Computed values

HfZrTi2Ni4Ge4 (Pm)
functional: HSE06 hybrid DFT
remark: without LO-TO splitting
highest optical phonon frequency at Γ: 298 cm^-1

Laves phase CsBi2 (Fd-3m)
functional: DFT (PBEsol)
formation energy from the elements: -0.33 eV per atom

Hf3Co4Zn (R-3m)
functional: r²SCAN+rVV10
formation energy from the elements: -0.34 eV per atom

GaAl6As7 (I-4m2)
functional: r2SCAN meta-GGA
ρ_calc: 3.921 g cm⁻³
average nearest-neighbor distance ⟨dNN⟩: 2.458 Å
length of lattice vector a: 4.017 Å
cell parameter along the c axis: 39.68 Å
mean bond length between the As site and its 4 nearest neighbours: 2.458 Å

AuInSn (P42/mmc)
functional: r²SCAN+D3(BJ)
computed VBM–CBM gap: 0.00 eV

ZrAgGa (F-43m)
functional: r2SCAN meta-GGA
computed lowest direct bandgap: 0.246 eV

La4IrIn3 (Pmm2)
functional: HSE12s
computed VBM–CBM gap: 0.00 eV

chalcopyrite copper aluminum diselenide (I-42d), +2.25% uniaxial strain along [110], other dimensions held
functional: DFT (PBEsol)
minimum optical phonon frequency ω_min at the Γ point (imaginary modes negative): 62.32 cm^-1

Cu2Al (Cmmm)
functional: HSE06 hybrid DFT
remark: doubtful: it relaxed to a cell whose proportions differ from the given one's by over 8%
formation energy from the elements: -0.21 eV per atom
experimental value: Cu2Al (γ): formation enthalpy -68.9 kJ/mol

In2NP (P3m1), +1.5% biaxial strain in the (0001) plane
functional: HSE06 hybrid DFT
computed VBM–CBM gap: 0.00 eV

RbInC2O6 (R-3)
functional: HSE06 hybrid DFT
remark: doubtful
average electron effective mass: 0.83 m_0

Ta2PdSi2 (Immm)
functional: HSE06 hybrid DFT
Debye temperature from elastic wave velocities: 426.0 K